Task: estimate the SevenNet-0 (machine-learned potential) result for Mn3Pb [Cmcm].
Answer: compression modulus 66 GPa

Task: estimate the r²SCAN result for Na4Ni3Pd3 [#8] (remark: doubtful).
Answer: compression modulus 54 GPa

Q: What does PBEsol give for Mn2CoPt9 [#164] (remark: not the ground state)?
A: The compression modulus is 254 GPa.

Q: What does PET-OMat-S (machine-learned potential) give for TiMnGa [#107]?
A: The compression modulus is 151 GPa.

Q: What does Stillinger-Weber (force field) give for Cd2Zn4Se3Te3 [#156]?
A: The compression modulus is 59 GPa.

Q: What does HSEsol give for Lu2N [#166]?
A: The compression modulus is 103 GPa.

Task: estimate the EAM (force field) result for ZrPd5 [#65].
Answer: compression modulus 148 GPa

Task: estimate the PBEsol+D3 result for Rb2SrO2 [#164] (remark: doubtful: it relaxed to a cell whose proportions differ from the given one's by over 8%).
Answer: compression modulus 25 GPa

Q: What does HISS give for SnSi3GeO9 [#5]?
A: The compression modulus is 120 GPa.

Task: estimate the PET-OMAD-S (machine-learned potential) result for Sc2Te3 [R-3c].
Answer: compression modulus 46 GPa

Task: estimate the HSE06+D3(BJ) result for Au4H4Se3S [Cm].
Answer: compression modulus 23 GPa

Task: estimate the PBEsol result for Cs2AuF [R-3m].
Answer: compression modulus 16 GPa

Q: What does PET-OMAD-S (machine-learned potential) give for Ti2MoC2Si [#186]?
A: The compression modulus is 199 GPa.

Q: What does PET-OMAD-S+D3(BJ) (machine-learned potential) give for Zr2TiSe3H3I3 [Cm]?
A: The compression modulus is 54 GPa.

Task: estimate the PBEsol result for BaSnTe2 [#166].
Answer: compression modulus 38 GPa

Task: estimate the r²SCAN result for CrWN2 [#25].
Answer: compression modulus 376 GPa